Simulation summary

Cu2CdSe6 [Pmn21], no spin / DFT (r2SCAN) / computed band gap: 0.0 eV